First-principles data

HSE06 gives zinc replacing indium in cubic In3AlAs4 (indium aluminum arsenide) in P-43m (ordered alloy) a distance from the Zn atom to its nearest neighbour, As (charge -1) of 2.48 Å and a displacement of the Zn atom from the lattice site (charge -1) of 0.00 Å. HSE06 predicts that zinc replacing gallium in CuAu-ordered GaAlAs2 in P-4m2 (ordered alloy) has a distance from the Zn atom to its nearest neighbour, As (charge 0) of 2.44 Å, a displacement of the Zn atom from the lattice site (charge 0) of 0.01 Å, a distance from the Zn atom to its nearest neighbour, As (charge -1) of 2.46 Å and a displacement of the Zn atom from the lattice site (charge -1) of 0.01 Å.